pristine Si(001)(2×1), band of the antisymmetric Sn-H stretch of SnH3 bonded to Si (one mode per cell) at the reacting site after the step SnH4(g) → SnH3* + H* (at the two atoms of one dimer (bare Si and bare Si)), lateral cell size 2.4 nm²
functional: r2SCAN+rVV10
remark: not checked against measurements; this method's intensities are noisy on Si and Ge, and weak ones by twofold or more; the product may have lower forms
infrared intensity (per cell, field normal to the surface): 8.1 km/mol